Calculated properties

trigonal GeBi4Te7 [P-3m1, No. 164], chlorine-for-tellurium substitution (site 2 of 4), 1 in 21
functional: SevenNet-l3i5 (machine-learned potential)
remark: doubtful: it includes the strain energy of another functional's geometry
ΔE_sub: -0.9 eV

monoclinic Tl4ZrS4 [C2/m, No. 12], phosphorus-for-sulfur substitution (2-fold site), 1 in 12
functional: HSE
remark: doubtful: it includes the strain energy of another functional's geometry
ΔE_sub: 2.6 eV

monoclinic In4Al3P3As4 [Cm, No. 8], silicon-for-aluminum substitution (site 2 of 3), 1 in 9
functional: HSE
remark: doubtful
ΔE_sub: 2.2 eV

orthorhombic Ca5Ge3O [Fmmm, No. 69], cobalt-for-germanium substitution (8-fold site), 1 in 12
functional: HSE
remark: doubtful: it includes the strain energy of another functional's geometry
ΔE_sub: 1.4 eV

monoclinic ordered Mg0.5Zn0.5O [P2/m, No. 10], selenium-for-oxygen substitution (next to 4 Mg and 2 Zn), 1 in 16
functional: r2SCAN+D3(BJ)
ΔE_sub: 6.4 eV

monoclinic Zr6N5 [C2/m, No. 12], oxygen-for-nitrogen substitution (site 1 of 3), 1 in 15
functional: r²SCAN
ΔE_sub: -1.2 eV

hexagonal YFe6Si6 [P6/mmm, No. 191], tin-for-silicon substitution (site 2 of 3), 1 in 18
functional: GGA-PBEsol
ΔE_sub: 1.6 eV

monoclinic CaAl2O4 [P2_1/m, No. 11], mercury-for-aluminum substitution (site 2 of 2), 1 in 16
functional: HSE
remark: doubtful: two programs disagree under PBEsol
ΔE_sub: 11.3 eV

Ca2RhPt3 [R-3m], Ir substituting for Pt, 1 in 12
functional: GGA-PBEsol
ΔE_sub: 0.7 eV

wolframite-type GaTaO4 [P2/c, No. 13], silver-for-gallium substitution, 1 in 4
functional: LDA
remark: doubtful: it includes the strain energy of another functional's geometry
ΔE_sub: 6.0 eV

La5Ru3Ga2 [I213], In substituting for Ga, 1 in 8
functional: N12
remark: doubtful: it includes the strain energy of another functional's geometry
ΔE_sub: 0.5 eV

B3 AlSb, germanium-for-aluminum substitution, 1 in 27
functional: r2SCAN+rVV10
remark: doubtful
ΔE_sub: 1.4 eV

tetragonal MgLa2MnC [P4/mmm, No. 123], nitrogen-for-carbon substitution, 1 in 6
functional: r²SCAN
ΔE_sub: -2.2 eV

orthorhombic Sr2Rh5Sb4 [Fmmm, No. 69], bismuth-for-antimony substitution, 1 in 12
functional: SCAN+rVV10
remark: doubtful: it includes the strain energy of another functional's geometry
ΔE_sub: 1.0 eV

Hf2WTiO8 [Pm], N substituting for O (site 6 of 8), 1 in 16
functional: BEEF-vdW
remark: doubtful: it includes the strain energy of another functional's geometry
ΔE_sub: 2.2 eV

NiAs-type SnCu [P6_3/mmc, No. 194], gallium-for-copper substitution, 1 in 16
functional: GGA-PBEsol
ΔE_sub: 0.3 eV

trigonal ordered HfSSe0.25Te0.75 [P3m1, No. 156], yttrium-for-hafnium substitution (next to 3 S and 3 Se), 1 in 12
functional: HSE06+D3(BJ)
remark: doubtful: it includes the strain energy of another functional's geometry
ΔE_sub: -0.7 eV

orthorhombic AgInSTe [I2_12_12_1, No. 24], aluminum-for-indium substitution, 1 in 8
functional: HSE
remark: doubtful: it includes the strain energy of another functional's geometry
ΔE_sub: -0.8 eV

triclinic Ta4VMoC4 [P-1, No. 2], scandium-for-tantalum substitution (site 2 of 2), 1 in 12
functional: r2SCAN+SOC
remark: doubtful: it includes the strain energy of another functional's geometry
ΔE_sub: -0.3 eV

orthorhombic ordered Hf0.5Zr1.5CN [Pmm2, No. 25], niobium-for-zirconium substitution (site 3 of 3), 1 in 12
functional: r2SCAN+SOC
remark: doubtful: it includes the strain energy of another functional's geometry
ΔE_sub: 1.1 eV

monoclinic InGa4AlP6 [C2, No. 5], magnesium-for-indium substitution, 1 in 4
functional: LDA
remark: doubtful: it includes the strain energy of another functional's geometry
ΔE_sub: 0.3 eV

tetragonal Nb4Sn3 [I4/mmm, No. 139], gallium-for-tin substitution (14-fold site), 1 in 15
functional: rev-vdW-DF2
remark: doubtful: it includes the strain energy of another functional's geometry
ΔE_sub: -0.1 eV

hexagonal Zr6FeGa2 [P-62m, No. 189], lead-for-gallium substitution, 1 in 6
functional: r2SCAN+SOC
ΔE_sub: 0.5 eV

monoclinic N5S5Cl [C2/c, No. 15], selenium-for-chlorine substitution, 1 in 4
functional: r2SCAN+D3(BJ)
ΔE_sub: 2.5 eV

monoclinic InNbO4 [P2/c, No. 13], sodium-for-indium substitution, 1 in 4
functional: LDA
remark: doubtful: it includes the strain energy of another functional's geometry
ΔE_sub: 4.4 eV

orthorhombic HfPtGe [Pnma, No. 62], silicon-for-germanium substitution, 1 in 8
functional: HSE
remark: doubtful: it includes the strain energy of another functional's geometry
ΔE_sub: -0.6 eV

tetragonal Ag3Cu2NiSn2 [P-4m2, No. 115], cobalt-for-nickel substitution, 1 in 4
functional: BEEF-vdW
remark: doubtful: it includes the strain energy of another functional's geometry
ΔE_sub: 0.7 eV

tetragonal Y2NiN2 [I4/mmm, No. 139], cobalt-for-nickel substitution, 1 in 5
functional: GGA-PBEsol
ΔE_sub: 0.5 eV

tetragonal BaPt2Cd4 [P4_2/mnm, No. 136], lithium-for-cadmium substitution, 1 in 16
functional: GGA-PBEsol
ΔE_sub: -0.1 eV

Mg2C [Fm-3m], Cd substituting for Mg, 1 in 32
functional: r²SCAN
ΔE_sub: 1.2 eV

B20 RuGe [P2_13, No. 198], tin-for-ruthenium substitution, 1 in 16
functional: GGA-PBEsol
remark: doubtful
ΔE_sub: 2.3 eV

tetragonal Cu2MoSe4 [I-42m, No. 121], tungsten-for-molybdenum substitution, 1 in 5
functional: r²SCAN
remark: doubtful: it includes the strain energy of another functional's geometry
ΔE_sub: 0.2 eV